## Ca2AlTaO6 (P4/mmm)
SevenNet-l3i5 (machine-learned potential) results
remark: without LO-TO splitting
top zone-centre optical mode: 789 cm⁻¹

## tetragonal TiCsICl$_{2}$ (P4/mmm, no. 123), uniaxial strain ε = -2.25% along [100]
r²SCAN results
DOS within ~0.2 eV of E$_{F}$: 0.312 states/eV per atom
spin polarization near E$_{F}$: 100 %
maximum site-projected spin moment: 1.519 Bohr magnetons